crystal; space group; case; functional; remark; result
La₃Pd₂Si₂N₃; I4/mmm, #139; -; DFT-r2SCAN; -; DOS within ~0.4 eV of EF 0.326 states/eV per atom
Cu₃Zn; Pm-3m, #221; Ni-on-Cu substitution, 1 out of 24; BEEF-vdW; -; DOS within ~0.4 eV of EF 0.296 states/eV per atom
Sr₃CaAg₄; P4/mmm, #123; -; DFT-PBEsol; -; DOS within ~0.4 eV of EF 0.685 states/eV per atom
TaZn₂; P6₃/mmc, #194; -; DFT-PBEsol; -; DOS within ~0.4 eV of EF 0.611 states/eV per atom
TiHfTaSe6; P3m1; neutral Ta interstitial, 36-atom cell; DFT-r2SCAN; -; DOS within ~0.4 eV of EF 0.409 states/eV per atom
Sn₂GeSi₉; P3m1, #156; neutral vacancy on the Si sublattice (site 3 of 9), 48-site supercell; HISS; -; DOS within ~0.4 eV of EF 0.139 states/eV per atom
NbW3S6Se2; P-6m2; -; vdW-DF3-opt1; -; DOS within ~0.4 eV of EF 0.232 states/eV per atom
SrAuZn₂Ga; Fmm2, #42; -; DFT-r2SCAN; -; DOS within ~0.4 eV of EF 0.428 states/eV per atom
Mn₂Co₃Ni₃; P4mm, #99; -; DFT-PBEsol; doubtful; "DOS within ~0.4 eV of EF 1.257 states/eV per atom; spin polarization near EF 47.48 %; maximum atom-resolved spin moment 2.840 Bohr magnetons"
Ti2Mo3Si3; C2/c; -; DFT-HSE06; -; DOS within ~0.4 eV of EF 0.437 states/eV per atom
Zr₂TiCN₂; P3m1, #156; -; TM; -; DOS within ~0.4 eV of EF 0.330 states/eV per atom
CaCuSb; P6₃/mmc, #194; Sr-on-Ca substitution, 1 out of 8; DFT (LDA); -; DOS within ~0.4 eV of EF 0.132 states/eV per atom
Mg14CuBi; P-6m2; -; PBEsol+SOC; -; DOS within ~0.4 eV of EF 0.423 states/eV per atom
Pt₄GeSi; P4/mmm, #123; -; DFT-HSE06; -; DOS within ~0.4 eV of EF 0.214 states/eV per atom
TiIrO₄; Pmn2₁, #31; neutral vacancy on the Ir sublattice, 48-site supercell; DFT-PBEsol; doubtful: the average over energy may be far from the value at the Fermi level itself, and can even change the other way; DOS within ~0.4 eV of EF 0.343 states/eV per atom
Nb₄InSiC₂; P-6m2, #187; neutral vacancy on the In sublattice, 32-site supercell; DFT-PBEsol; -; DOS within ~0.4 eV of EF 0.501 states/eV per atom
IrO₂ (iridium oxide); P4₂/mnm, #136; -; vdW-DF-C09; -; DOS within ~0.4 eV of EF 0.477 states/eV per atom
VW₄Si₃; I4/mcm, #140; -; DFT-PBEsol; -; "DOS within ~0.4 eV of EF 0.537 states/eV per atom; Voigt–Reuss–Hill shear modulus 141.2 GPa; polycrystalline Young's modulus (Hill) 361.5 GPa; elastic constant C11 477.9 GPa; elastic constant C12 196.3 GPa; elastic constant C13 172.5 GPa"
ε-tricobalt nitride; -; B-on-N substitution, 1 out of 6; DFT-HSE06; -; "DOS within ~0.4 eV of EF 0.188 states/eV per atom; spin polarization near EF 18.74 %; total magnetization of the cell 31.92 Bohr magnetons; maximum atom-resolved spin moment 1.876 Bohr magnetons"
Y₂TeSe; P4mm, #99; neutral vacancy on the Y sublattice (next to 4 Se and 2 Te), 32-site supercell; r²SCAN+SOC; -; DOS within ~0.4 eV of EF 0.475 states/eV per atom
Mg3Y3PdGa2; P31m; neutral Pd-on-Mg antisite, 27-atom cell; DFT-r2SCAN; -; DOS within ~0.4 eV of EF 0.730 states/eV per atom
Sr₂Pd₄Ga₃Al; P-4m2, #115; neutral Pd-on-Ga antisite (4-fold site), 40-site supercell; DFT-HSE06; -; DOS within ~0.4 eV of EF 0.413 states/eV per atom
Pt₄Pd₃Al; C2/m, #12; Zn-on-Al substitution, 1 out of 4; optB88-vdW; -; DOS within ~0.4 eV of EF 0.988 states/eV per atom
La₂RuPt₃P₄; P-4m2, #115; Sc-on-La substitution, 1 out of 8; DFT-PBEsol; -; DOS within ~0.4 eV of EF 0.449 states/eV per atom
Pt₃B; P222₁, #17; neutral interstitial H, 32-site supercell; optB88-vdW; -; DOS within ~0.4 eV of EF 0.431 states/eV per atom
Pt₁₂Pd₃Ga; P4/mmm, #123; neutral vacancy on the Pd sublattice (site 2 of 2), 32-site supercell; DFT-PBEsol; -; DOS within ~0.4 eV of EF 1.203 states/eV per atom
Ca₂PtGe₂; C2/m, #12; neutral Ge-on-Pt antisite, 30-site supercell; DFT-PBEsol; -; DOS within ~0.4 eV of EF 0.385 states/eV per atom
ScZr4N; P-1; -; DFT-r2SCAN; -; DOS within ~0.4 eV of EF 0.888 states/eV per atom
V₂TaMoS₈; P-6m2, #187; -; r²SCAN+D3(BJ); -; "DOS within ~0.4 eV of EF 0.264 states/eV per atom; spin polarization near EF -32.39 %; maximum atom-resolved spin moment 0.982 Bohr magnetons"
TiCu₃S₄; I-42m, #121; neutral vacancy on the Cu sublattice (site 2 of 2), 32-site supercell; DFT-r2SCAN; -; DOS within ~0.4 eV of EF 0.759 states/eV per atom
Ti4InN2S; Amm2; -; DFT-HSE06; -; DOS within ~0.4 eV of EF 0.397 states/eV per atom
AlB2-type scandium diboride; P6/mmm, #191; Lu-on-Sc substitution, 1 out of 18; r²SCAN+D3(BJ)+SOC; -; DOS within ~0.4 eV of EF 0.275 states/eV per atom